{"compound": "Sc3PdAl3Ge2", "space_group": "P-62m", "method": "r2SCAN meta-GGA", "calculated VBM–CBM gap [eV]": 0.00}
{"compound": "lutetium digermanate (Lu2Ge2O7)", "space_group": "C2/m, #12", "method": "HSE06 hybrid DFT", "calculated VBM–CBM gap [eV]": 5.75}
{"compound": "Ag3BiSe4", "space_group": "P2_1/c, #14", "method": "r2SCANh", "calculated VBM–CBM gap [eV]": 0.71}
{"compound": "AsGaSZn", "space_group": "R3m, #160", "method": "HSE06 hybrid DFT", "calculated VBM–CBM gap [eV]": 1.98}